{"formula": "Ga-Hg-Sn compound Ga2HgSn", "sg": "Cm", "case": "same cell size and shape as HgPb2Sn", "xc": "PBEsol", "Fermi-level density of states [states/eV per atom]": 0.519}
{"formula": "Be3HgS3Se", "sg": "P3m1", "xc": "PBE", "ρ [g/cc]": 4.715, "mean NN distance [Å]": 2.186, "lattice parameter a [Å]": 3.620, "unit cell dimension c [Å]": 12.50, "mean Be-site bond distance (CN = 4) [Å]": 2.179}
{"formula": "RuNiGe4 (ruthenium nickel germanide)", "sg": "R-3m", "case": "-1% [11-20] uniaxial strain", "xc": "PBEsol", "DOS near E_F (about ±0.2 eV) [states/eV per atom]": 0.484, "energy difference ΔE with respect to the unstrained lattice [meV per atom]": 0.304, "uniaxial stress (tension positive) [GPa]": -0.671}
{"formula": "PbSi2S", "sg": "Cm", "case": "1.5 GPa", "xc": "LDA", "DOS near E_F (about ±0.4 eV) [states/eV per atom]": 0.268}
{"formula": "InTe", "case": "sheet, on the lattice of InSe", "xc": "PET-OMat-S (machine-learned potential)", "remark": "without LO-TO splitting", "top zone-centre optical mode [cm⁻¹]": 214}
{"formula": "HfNbO4 (hafnium niobium oxide)", "sg": "C2/m", "xc": "SevenNet-0+D3(BJ) (machine-learned potential)", "volume per atom [Å³/atom]": 14}
{"formula": "Mg-W-Ga compound Mg14WGa", "sg": "Amm2", "xc": "PBEsol", "volume per atom [Å³/atom]": 21}
{"formula": "CuIn2GeO6", "sg": "P-6m2", "case": "-3% biaxial strain in the (11-20) plane", "xc": "LDA", "remark": "doubtful", "energy difference ΔE with respect to the unstrained lattice [meV per atom]": 6.209}